Simulation summary

Formula & Space group & System & Method & Remark & Result & lab value \\
\hline
Cu$_2$Al$_2$TeSe$_3$ & C2, monoclinic & - & DFT (r2SCAN) & signs depend on the cell's orientation & second-harmonic coefficient (d22) -7.81 pm/V; second-harmonic coefficient (d23) -7.80 pm/V; second-harmonic coefficient (d14) -7.40 pm/V; second-harmonic coefficient (d16) -0.59 pm/V & - \\
TaPd2Au2 & C2/m & 197Au Mössbauer spectrum & DFT (r2SCAN) & - & quadrupole splitting (Au) -0.75 mm/s; field gradient Vzz (Au) -6.14 ×10²¹ V/m²; field gradient's asymmetry (Au) 0.96 & - \\
ferroselite (iron diselenide) & - & - & GW (G0W0@r²SCAN) & - & theoretical band gap 0.90 eV & band gap = 0.9 eV \\
Cu2Au4Zn & I4/mmm & - & DFT (r2SCAN) & - & quadrupole coupling size (Au) 231 MHz; highest NQR line (Au) 120 MHz & - \\